First-principles data

According to DFT-PBEsol, Al3InP2AsSb (Pm) has a me* of 0.15 mₑ.
At the DFT-r2SCAN level, a 2D form of SnSSe shows a me* of 0.34 mₑ.
At the r²SCAN+D3(BJ) level, BiSbSeTe2 (R3m, rhombohedral) shows a me* of 0.10 mₑ.
At the DFT-PBE level, Sc3AlGaN5 (Imm2) (remark: doubtful) shows a me* of 0.36 mₑ.
According to DFT (LDA), Rb2ZnNiCl6 (P-3m1, trigonal) (remark: doubtful) has a me* of 2.35 mₑ.
At the GFN1-xTB (tight binding) level, SnGeSi8C10 (C222, orthorhombic) shows a me* of 0.42 mₑ.
At the rVV10 level, a 2D form of ordered InSe0.5S0.5 (P6_3mc, hexagonal) (1 layer) shows a me* of 0.20 mₑ.
According to LAK, KTl2Bi3S6 (C2/m) has a me* of 0.26 mₑ.
According to DFT (LDA), GeSn2N4 (I-42d) has a me* of 0.15 mₑ.
According to mBJ, SrCaAu4O8 (I-4, tetragonal) has a me* of 3.54 mₑ.
According to GLLB-SC, a 2D form of BiSbTe3 (C2/m, monoclinic) (1 layer) has a me* of 0.11 mₑ.
According to DFT-r2SCAN, Mg3ICl5 (P31m, trigonal) has a me* of 0.37 mₑ.